Simulation summary

- CoAu5 (space group C2/m, #12): EAM (force field) bulk modulus 174 GPa
- Cs2RbKCd4Sb4 (space group C2/m): DFT (r2SCAN) calculated smallest direct gap 0.433 eV
- NiPt (space group P2/m, #10): hybrid DFT (HSE06) calculated band gap 0.0 eV [measured: Pt0.5Ni0.5 (alloy, disordered fcc, Fm-3m): band gap = 0 eV (a metal, no gap)]
- AuPd4In (space group Cmmm, #65): DFT (r2SCAN) lattice constant a 4.181 Å, lattice constant b 11.09 Å, lattice constant c 4.157 Å, density 12.70 g/cm³, mean distance to the nearest neighbour 2.777 Å
- SbNSe (space group P21/c, #14), (001) biaxial strain, ε = +2%: optB88-vdW calculated smallest direct gap 1.286 eV
- MgAl2P2 (space group P63/mmc, #194): DFT (PBEsol) elastic constant C44 34.99 GPa, Poisson's ratio (Hill average) 0.248, longitudinal speed of sound in a polycrystal 7.487 km/s, transverse speed of sound in a polycrystal 4.334 km/s, elastic Debye temperature 534.2 K
- YWN3 (space group Pmc21, #26): DFT (PBEsol) median energy of the optical transitions 4.865 eV
- ZrTiPd2Si2 (space group I-4, #82): DFT (r2SCAN) density 6.207 g/cm³, mean distance to the nearest neighbour 2.577 Å, lattice constant a 5.885 Å, lattice constant c 12.61 Å
- Ca2TlGaN2 (space group P4mm): SevenNet-0 (machine-learned potential) energy of formation -0.5 eV per atom
- CdSiN2 (space group I-42d, #122), (001) biaxial strain, ε = +2.4%: GLLB-SC hole mass (harmonic mean over directions) 1.419 m_e
- C10H14FeN4O12 (space group P-1, #2), at 2 GPa: TASK net moment 0.1 μB per atom
- Y3NiLiCuAl3 (space group P-62c, #190), (0001) biaxial strain, ε = +2.4%: DFT (PBEsol) calculated band gap 0.0 eV